Simulation summary

B2Al2PSb2As in C2 | DFT-PBEsol (remark: doubtful: the gap is so narrow that the bands may be inverted) | direction-averaged hole mass mh (harmonic mean) 0.223 m0